## ordered Ga0.25Al0.75Sb in P-43m, No. 215
r2SCAN+rVV10 results
K_0: 57 GPa

## MgZnNiTi3O9 in P3, No. 143
r2SCAN+U results
K_0: 191 GPa

## LiCuIn2Se4 in I-4
r2SCAN results
K_0: 46 GPa

## SnO(SO4) in C2/c, No. 15
r2SCAN results
K_0: 67 GPa

## YbRe3O12 in P63/m, No. 176
r2SCAN results
K_0: 28 GPa

## NiZnSb2 in P-3m1, No. 164
r2SCAN results
K_0: 86 GPa

## TaV15Si8O56 in R3, No. 146
r2SCAN results
K_0: 66 GPa

## Sc6Ru7Ga16 in Fm-3m, No. 225
r2SCAN+rVV10 results
K_0: 138 GPa

## CuIn3P2Te2 in P-4m2, No. 115
r2SCAN results
K_0: 58 GPa

## ScZr2N3 in P-3m1, No. 164
r2SCAN results
K_0: 245 GPa

## CsCl-type ScIr
r2SCAN results
K_0: 181 GPa

## LuZnFeO4 in R3m
r2SCAN+U results
K_0: 170 GPa

## Ce2FeO5 in Pnma, No. 62
r2SCAN results
K_0: 144 GPa

## K2Sn2O3 in I213
r2SCAN+rVV10 results
K_0: 30 GPa

## MgGa2As2 in R-3m, No. 166
r2SCAN results
K_0: 66 GPa

## Sr3SmRhO6 in R-3c, No. 167
r2SCAN results
K_0: 116 GPa

## HgBiP in P3m1, No. 156
r2SCAN+rVV10 results
K_0: 32 GPa

## Ga8RhTa7F48 in P1, No. 1
r2SCAN results
K_0: 6 GPa

## Hg3Te2Se in Cc, No. 9
r2SCAN+rVV10 results
K_0: 46 GPa

## La3Co in Pnma
r2SCAN results
K_0: 31 GPa

## RhGa5 in I4/mcm, No. 140
r2SCAN results
K_0: 97 GPa

## NdMnO4 in I41/amd, No. 141
r2SCAN+U results
K_0: 125 GPa

## Sc5Te in P4/mmm
r2SCAN+rVV10 results
K_0: 65 GPa

## YTh2 in P-3m1, No. 164
r2SCAN+D4 results
K_0: 51 GPa